{"compound": "SiO2 on the polar faces of 4H-SiC (model 4)", "system": "C atom (bonded to 2 C at 1.27 to 1.33 Å with an angle of 165°; 1.1 Å from the defect's centre; 0.8 Å into the 4H-SiC from the interface at the Si face (0001) of 4H-SiC) at a regular C-C bond with added O (charge +2; 0.9 Å into the 4H-SiC from the interface at the Si face (0001) of 4H-SiC) in a stack", "method": "HSE", "remark": "one small model of the interface; atoms move off their sites; the passivant doesn't stay bonded at the defect; a bond of the stack has broken; the named bond stays whole, and another breaks", "IAO-derived net atomic charge q(C) in the ground state [e]": 0.21}